Calculations on a hafnium adatom on tungsten (100) with transition-state theory on PBEsol with r2SCAN+rVV10's prefactor (remark: the same calculation in r2SCAN+rVV10 missed its lab check on barriers; the prefactor is assumed, and may be tenfold off) yield a rate per path of exchange with a surface atom (25 °C) of 2e-20 s⁻¹, a rate per path of exchange with a surface atom (100 °C) of 5.6e-14 s⁻¹, a rate per path of exchange with a surface atom (250 °C) of 1.2e-06 s⁻¹ and a rate per path of exchange with a surface atom (400 °C) of 0.014 s⁻¹. With LAK on r2SCAN geometries, we obtain for an H atom (of a hydroxyl; nearest O at 0.971 and 2.26 Å; its O has Ga at 2.10 Å (which has 5 O), Zn at 2.14 Å (5 O), In at 2.19 Å (6 O)) at interstitial H (charge -1; as a hydroxyl; nearest metals Ga at 2.3 Å, Ga at 2.5 Å, Ga at 2.6 Å, Zn at 2.6 Å and In at 2.6 Å) in amorphous oxide with a metal composition of In:Ga:Zn = 2:1:2 (remark: such values missed their lab check, which had only other elements; a learned potential made the glass; metals trap two of the electrons, and in HSE06 such forms are almost never as stable as charge +1; includes a lasting rearrangement of the glass) a quadrupole coupling C_Q of ²H of 0.276 MHz and a field-gradient asymmetry η of 0.03.